Computed values

compound; space group; theory; remark; excess enthalpy over a mechanical mixture of Fm-3m CdO and Fm-3m CaO [meV per atom]
Ca1 Cd1 O2; No. 123; LAK; doubtful: it includes the strain energy of another functional's geometry; -15.48